DFT results

formula; system; theory; remark; result
subsurface C_i in Pd(100); 1.6 C nm⁻², minimum-energy site for 2.15 Å ≤ depth ≤ 4.3 Å; rev-vdW-DF2; -; "C local vibrational mode (LVM) frequency, lowest of three, host frozen 496 cm^-1; C vib. freq. (fixed host, 2nd highest of 3 modes) 506 cm^-1; largest of the three carbon vibration frequencies in the rigid-lattice approximation 509 cm^-1"
TS geometry for migration of atomic carbon into Rh(111); θ_C = 1.8 atoms/nm², between the lowest energy minima in the depth ranges 0–2.15 Å and 2.15–4.3 Å; rev-vdW-DF2; -; "lower frequency of the two C modes orthogonal to the reaction coordinate in a rigid host 831 cm^-1; frequency ν of the stiffer of the two C vibrations perpendicular to the diffusion path, host held fixed 832 cm^-1"
subsurface C (interstitial) at stepped Ir(211); 1.4 C nm⁻², minimum-energy site for 2.15 Å ≤ depth ≤ 4.3 Å; rev-vdW-DF2; -; "C local vibrational mode (LVM) frequency, lowest of three, host frozen 583 cm^-1; C vib. freq. (fixed host, 2nd highest of 3 modes) 593 cm^-1; largest of the three carbon vibration frequencies in the rigid-lattice approximation 597 cm^-1"
the transition state for diffusion of C into the Si-terminated Mo3Si(110) surface; 1.5 C atoms/nm², between its most stable site on the surface and that up to 2.15 Å deep; rev-vdW-DF2; -; "lower frequency of the two C modes orthogonal to the reaction coordinate in a rigid host 334 cm^-1; frequency ν of the stiffer of the two C vibrations perpendicular to the diffusion path, host held fixed 757 cm^-1"
activated complex for carbon diffusion into the (110) face of CoSi2 terminated by cobalt and silicon; 1.2 C atoms per nm², between the lowest-energy surface and subsurface (depth ≤ 2.15 Å) sites; rev-vdW-DF2; -; "lower frequency of the two C modes orthogonal to the reaction coordinate in a rigid host 434 cm^-1; frequency ν of the stiffer of the two C vibrations perpendicular to the diffusion path, host held fixed 729 cm^-1"
C adsorbed on Mo(110); 1.8 C atoms per nm², energetically preferred site; rev-vdW-DF2; -; "C local vibrational mode (LVM) frequency, lowest of three, host frozen 179 cm^-1; C vib. freq. (fixed host, 2nd highest of 3 modes) 552 cm^-1; largest of the three carbon vibration frequencies in the rigid-lattice approximation 585 cm^-1"
one carbon atom introduced into the amorphous TaN structure; in one cell, at the most stable site, with nearby atoms Ta 2.07, Ta 2.08, Ta 2.10, Ta 2.16, Ta 2.22 Å away; r2SCAN; a learned potential made the glass; "ν_min of the three C modes (host fixed) 605 cm^-1; intermediate of the three vibrational eigenfrequencies of the C atom in a static host 733 cm^-1; highest of the three local vibrational mode (LVM) frequencies of C in the frozen host 739 cm^-1"
adsorbed C atom on CoAl(110) with mixed Al–Co termination; 1.5 C atoms per nm², energetically preferred site; rev-vdW-DF2; -; "C local vibrational mode (LVM) frequency, lowest of three, host frozen 368 cm^-1; C vib. freq. (fixed host, 2nd highest of 3 modes) 575 cm^-1; largest of the three carbon vibration frequencies in the rigid-lattice approximation 893 cm^-1"
the transition state for diffusion of C into the Al/Sc-terminated Al3Sc(111) surface; 1.1 C atoms/nm², between its most stable site on the surface and that up to 2.15 Å deep; rev-vdW-DF2; -; "lower frequency of the two C modes orthogonal to the reaction coordinate in a rigid host 418 cm^-1; frequency ν of the stiffer of the two C vibrations perpendicular to the diffusion path, host held fixed 697 cm^-1"
interstitial carbon just below the Al/Ni-terminated (110) surface of NiAl; 1.4 C nm⁻², minimum-energy site for 2.15 Å ≤ depth ≤ 4.3 Å; rev-vdW-DF2; a whole plane shifted sideways, so it may depend on the slab's size; "C local vibrational mode (LVM) frequency, lowest of three, host frozen 497 cm^-1; C vib. freq. (fixed host, 2nd highest of 3 modes) 559 cm^-1; largest of the three carbon vibration frequencies in the rigid-lattice approximation 803 cm^-1"
the transition state for diffusion of C into the Si-terminated NbSi2(10-12) surface; 1.0 C atoms/nm², between its most stable site on the surface and that up to 2.15 Å deep; rev-vdW-DF2; -; "lower frequency of the two C modes orthogonal to the reaction coordinate in a rigid host 400 cm^-1; frequency ν of the stiffer of the two C vibrations perpendicular to the diffusion path, host held fixed 891 cm^-1"